the aqueous cleavage of the Si-N bond of Si(NH2)2(OH)-N(SiH3)2 (a cluster model of silicon nitride) by HF with HCl, 3 further explicit waters, etchant at 1 mol/L, its parts already together, associative path / ωB97M-V/SMD//B3LYP-D4 (remark: this method missed its lab check) / electronic energy of the third intermediate relative to the separated reactants (adduct) -200.2 kJ/mol / electronic energy of the fourth transition state relative to the separated reactants (H transfer) -168.3 kJ/mol / electronic energy of the fourth intermediate relative to the separated reactants (adduct) -168.3 kJ/mol / electronic energy of the fifth transition state relative to the separated reactants (H transfer) -142.6 kJ/mol / electronic energy of the fifth intermediate relative to the separated reactants (adduct) -205.1 kJ/mol / electronic energy of the sixth transition state relative to the separated reactants (Si-N breaks) -184.4 kJ/mol
Si–N bond cleavage in the silicon nitride cluster model Si(OH)2F-NHSiH3 by HF with H3PO4 in aqueous solution, 3 further explicit waters, etchant at 1 mol/L, its parts already together, associative path / ωB97M-V/SMD//B3LYP-D4 (remark: this method missed its lab check) / electronic energy of the third intermediate relative to the separated reactants (adduct) -100.9 kJ/mol / electronic energy of the fourth transition state relative to the separated reactants (Si-N breaks) -69.3 kJ/mol / electronic energy of the product complex relative to the separated reactants -111.5 kJ/mol
attack of HF(aq) that breaks the Si–N bond of SiF3-NHSiH3 (a cluster representing silicon nitride), 6 further explicit waters, etchant at 1 mol/L, associative path / ωB97M-V/SMD//B3LYP-D4 (remark: this method missed its lab check) / electronic energy of the third intermediate relative to the separated reactants (adduct) -139.2 kJ/mol / electronic energy of the fourth transition state relative to the separated reactants (Si-N breaks and H transfer) -86.7 kJ/mol / electronic energy of the product complex relative to the separated reactants -130.5 kJ/mol
Ge–O bond scission in Ge(OH)3-OGe(OH)3, a molecular model of GeO2, via acidic hydrolysis with H3O⁺ in water, 4 further explicit waters, etchant at 1 mol/L, associative path / ωB97M-V/SMD//B3LYP-D4 (remark: this method missed its lab check; probably too high, as the hydronium must stay beside the bond) / electronic energy of the third intermediate relative to the separated reactants (adduct) -41.8 kJ/mol / electronic energy of the fourth transition state relative to the separated reactants (Ge-O breaks) -39.8 kJ/mol / electronic energy of the product complex relative to the separated reactants -52.1 kJ/mol
aqueous cleavage of the Si-N bond of SiCl(OH)2-NHSiH3 (a cluster model of nitride with leftover Cl) by HO2⁻ (keeping its O-O bond), 3 further explicit waters, etchant at 1 mol/L, associative path / ωB97M-V/SMD//B3LYP-D4 (remark: this method missed its lab check) / electronic energy of the third intermediate relative to the separated reactants (adduct) -63.2 kJ/mol / electronic energy of the fourth transition state relative to the separated reactants (Si-N breaks) -54.6 kJ/mol / electronic energy of the product complex relative to the separated reactants -94.0 kJ/mol
aqueous cleavage of the Si-O bond of Si(NH2)3-OSiH3 (a cluster model of silicon oxynitride) by HO2⁻ (keeping its O-O bond), 3 further explicit waters, etchant at 1 mol/L, associative path / ωB97M-V/SMD//B3LYP-D4 (remark: this method missed its lab check) / electronic energy of the third intermediate relative to the separated reactants (adduct) -56.7 kJ/mol / electronic energy of the fourth transition state relative to the separated reactants (Si-O breaks) -22.4 kJ/mol / electronic energy of the product complex relative to the separated reactants -79.9 kJ/mol
Si–O bond cleavage in SiF3-OSi(OH)3 (a cluster model of SiO2) by HF in aqueous solution, 6 further explicit waters, etchant at 1 mol/L, associative path / ωB97M-V/SMD//B3LYP-D4 (remark: this method missed its lab check) / electronic energy of the third intermediate relative to the separated reactants (adduct) -105.9 kJ/mol / electronic energy of the fourth transition state relative to the separated reactants (Si-O breaks and H transfer) -75.7 kJ/mol / electronic energy of the product complex relative to the separated reactants -86.5 kJ/mol
attack of HF(aq) that breaks the Si–N bond of SiF3-NHSiF3 (a cluster representing silicon nitride), 3 further explicit waters, etchant at 1 mol/L, associative path / ωB97M-V/SMD//B3LYP-D4 (remark: this method missed its lab check) / electronic energy of the third intermediate relative to the separated reactants (adduct) -112.4 kJ/mol / electronic energy of the fourth transition state relative to the separated reactants (Si-N breaks and H transfer) -84.0 kJ/mol / electronic energy of the product complex relative to the separated reactants -103.3 kJ/mol